DFT results

Formula, Space group, System, Theory, Result
In₃NPAs, P3m1, -, SevenNet-0 (machine-learned potential), bulk modulus 60 GPa
Zr₃S₄Te₂, P3̄m1, -0.5% biaxial strain parallel to (0001), rVV10, "density of states within about 0.2 eV of the Fermi level 0.280 states/eV per atom; energy relative to the unstrained cell 0.589 meV/atom; mean in-plane stress, positive in tension -0.568 GPa"
Rh₂Ni₂Mg₃In, Fmmm, -3% biaxial strain parallel to (100), PBEsol+DMFT, largest lasting moment of a d shell in the paramagnet 0.049 μB; largest instantaneous moment of a d shell 1.002 μB; mass enhancement of the quasiparticles 1.182
Mg₂PbSiP₄, I4̄, -, hybrid DFT (HSE06), formation energy -0.33 eV/atom